Simulation summary

| crystal | space group | theory | remark | ΔE<sub>f</sub> [eV atom⁻¹] |
|---|---|---|---|---|
| TiTaIrCo<sub>5</sub> | Pmm2 | SCAN | doubtful: it includes the strain energy of another functional's geometry | -0.3 |
| BaZrP2 | R-3m | r²SCAN+SOC | - | -1.4 |
| ordered Sb<sub>2</sub>Se<sub>0.5</sub>S<sub>0.5</sub> | P-3m1 | r²SCAN+rVV10 | - | -0.1 |
| Mg<sub>2</sub>Zn<sub>4</sub>Se<sub>5</sub>Te | Cm | r2SCAN | - | -1.0 |
| ordered Mg<sub>0.25</sub>Hg<sub>0.75</sub>S | R3m | MACE-MPA-0 (machine-learned potential) | - | -0.4 |
| CdScBi | P4/nmm | r2SCAN | - | -0.4 |
| Sn<sub>2</sub>MnReO<sub>6</sub> | Fm-3m | r2SCAN | doubtful | -1.4 |
| Ti3Pt2NiSi3 | Imm2 | SCAN | doubtful: it includes the strain energy of another functional's geometry | -1.1 |
| Pb2BeCd3Se6 | P3m1 | PBEsol | - | -0.4 |
| BaIrGe | P4/nmm | HSE06 | - | -0.7 |
| In5AuSb6 | C222 | r2SCAN | - | -0.1 |
| CePt<sub>2</sub>P<sub>2</sub> | I4/mmm | PBEsol | - | -0.9 |
| Sc<sub>2</sub>Pd<sub>4</sub>ZnIn | C2 | BEEF-vdW | doubtful: it includes the strain energy of another functional's geometry | -0.8 |
| Ba<sub>2</sub>MgAs<sub>2</sub> | Cmc2<sub>1</sub> | r²SCAN+D3(BJ) | doubtful: it includes the strain energy of another functional's geometry | -1.3 |
| ZnTiF6 | R-3 | RPA@r²SCAN | - | -3.1 |
| Sr2HfH8 | C2/m | r2SCAN | - | -0.3 |